According to transition-state theory on rev-vdW-DF2//r2SCAN+rVV10, the reaction Mo(CO)6 → Mo(CO)5* + CO* on 0.50 ML O/Mo(110) in the (2×1) phase (3-fold hollow sites) (1.12 nm² surface unit cell, gas-phase pressure of 10 Pa) (remark: this method missed its lab check on sticking probabilities; no saddle was found) has a log10 of the one-way (forward) rate per site in s⁻¹ at 250 °C, with no reverse reaction of 4.1.